Simulation summary

[PET-OMat-S (machine-learned potential)] trigonal MgYNi2Bi2 [P-3m1]: heat of formation = -0.3 eV atom⁻¹
[DFT-HSE06] trigonal SrMgAg2Si2 [P-3m1]: C33 = 86.75 GPa, C44 = 27.24 GPa, Poisson's ratio (Voigt–Reuss–Hill average) = 0.273, aggregate compressional wave velocity VP = 4.630 km s⁻¹, polycrystalline transverse sound velocity = 2.586 km s⁻¹, θD from elastic constants = 311.3 K
[DFT-HSE06] tetragonal CdPt5P [P4/mmm], on the lattice of MgPt5P: theoretical bandgap = 0.0 eV
[DFT-PBEsol] hexagonal dititanium nitride [P6_3/mmc] (remark: without LO-TO splitting): highest phonon wavenumber at q = 0 (without LO–TO splitting) = 489 cm⁻¹
[PET-OMat-S (machine-learned potential)] Sr4BiTe2Br [I4/mmm]: VRH shear modulus G = 17.19 GPa, isotropic Young's modulus in the Voigt–Reuss–Hill (VRH) scheme = 42.69 GPa, C11 = 68.96 GPa, C12 = 10.60 GPa, C13 = 10.31 GPa, C33 = 49.94 GPa
[PBEsol+DMFT] rhombohedral MnVF6 [R-3]: maximum long-time d-shell magnetic moment in the paramagnetic phase = 4.872 μ_B, maximum short-time (τ = 0) d-shell moment = 4.885 μ_B
[DFT-PBEsol] monoclinic In3AlP3Bi [Cm]: heat of formation = -0.1 eV atom⁻¹
[DFT-r2SCAN] tetragonal Cu2InBSe4 [I-4]: theoretical minimum direct band gap = 0.962 eV
[M05-2X] orthorhombic ordered AgBr0.25Cl0.75 [Amm2]: theoretical minimum direct band gap = 5.241 eV
[WC] tetragonal ordered BaSe0.75Te0.25 [I4/mmm], -0.5% uniaxial strain along [110]: theoretical minimum direct band gap = 1.612 eV
[DFT-r2SCAN] triclinic CsKSb2SSe3 [P1]: cell volume per atom = 37 Å3/atom
[MACE-MPA-0 (machine-learned potential)] rhombohedral Tl2Ga2SSe3 [R3m] (remark: doubtful: it includes the strain energy of another functional's geometry): heat of formation = -0.3 eV atom⁻¹